According to r2SCAN, the strontium magnesium iridium oxide Sr3MgIrO6 [R-3c] has a mean Bader basin volume V_Bader of Sr of 16.0 Å^3, a mean Bader basin volume V_Bader of Mg of 5.1 Å^3, a mean Bader basin volume V_Bader of Ir of 11.8 Å^3 and a mean Bader basin volume V_Bader of O of 14.0 Å^3.
At the r2SCAN+U level, Hg-1212 (Hg1212) shows a mean Bader basin volume V_Bader of Ba of 24.0 Å^3, a mean Bader basin volume V_Bader of Ca of 11.1 Å^3, a mean Bader basin volume V_Bader of Cu of 10.5 Å^3, a mean Bader basin volume V_Bader of Hg of 31.8 Å^3 and a mean Bader basin volume V_Bader of O of 13.4 Å^3.
According to r2SCAN, the lithium magnesium rhodium oxide Li3Mg2RhO6 [C2/m] has a mean Bader basin volume V_Bader of Li of 3.0 Å^3, a mean Bader basin volume V_Bader of Mg of 4.4 Å^3, a mean Bader basin volume V_Bader of Rh of 10.0 Å^3 and a mean Bader basin volume V_Bader of O of 13.5 Å^3.
At the r2SCAN level, the Ho-Pt compound HoPt3 [Pm-3m] shows a mean Bader basin volume V_Bader of Ho of 12.7 Å^3 and a mean Bader basin volume V_Bader of Pt of 18.3 Å^3.
At the r2SCAN level, the europium iridium germanide EuIrGe3 [I4mm] shows a mean Bader basin volume V_Bader of Eu of 19.2 Å^3, a mean Bader basin volume V_Bader of Ir of 23.6 Å^3 and a mean Bader basin volume V_Bader of Ge of 18.6 Å^3.
According to r2SCAN+rVV10, the tantalum palladium selenide TaPdSe5 [Cmcm] has a mean Bader basin volume V_Bader of Pd of 15.6 Å^3, a mean Bader basin volume V_Bader of Ta of 12.5 Å^3 and a mean Bader basin volume V_Bader of Se of 26.0 Å^3.
According to r2SCAN, MoZn3 [Cmmm] has a mean Bader basin volume V_Bader of Mo of 16.6 Å^3 and a mean Bader basin volume V_Bader of Zn of 13.7 Å^3.
At the r2SCAN level, ordered Fe3Ge0.5Si0.5 [P4/mmm] shows a mean Bader basin volume V_Bader of Fe of 11.0 Å^3, a mean Bader basin volume V_Bader of Ge of 14.3 Å^3 and a mean Bader basin volume V_Bader of Si of 13.0 Å^3.
At the r2SCAN level, Ba2Pd4Ge3As [P-4m2] shows a mean Bader basin volume V_Bader of Ba of 24.4 Å^3, a mean Bader basin volume V_Bader of Pd of 21.1 Å^3, a mean Bader basin volume V_Bader of Ge of 19.3 Å^3 and a mean Bader basin volume V_Bader of As of 20.8 Å^3.
At the r2SCAN level, Tl2Sr(SeO4)2 [R-3m] shows a mean Bader basin volume V_Bader of Tl of 26.5 Å^3, a mean Bader basin volume V_Bader of Sr of 17.6 Å^3, a mean Bader basin volume V_Bader of Se of 8.2 Å^3 and a mean Bader basin volume V_Bader of O of 15.7 Å^3.
At the r2SCAN+U+rVV10 level, the potassium thallium chromium chloride K2Tl2CrCl6 [C2/m] shows a mean Bader basin volume V_Bader of K of 20.8 Å^3, a mean Bader basin volume V_Bader of Tl of 33.2 Å^3, a mean Bader basin volume V_Bader of Cr of 12.2 Å^3 and a mean Bader basin volume V_Bader of Cl of 32.8 Å^3.
At the r2SCAN level, La2Ga3Si [Pmm2] shows a mean Bader basin volume V_Bader of La of 23.9 Å^3, a mean Bader basin volume V_Bader of Ga of 22.3 Å^3 and a mean Bader basin volume V_Bader of Si of 24.2 Å^3.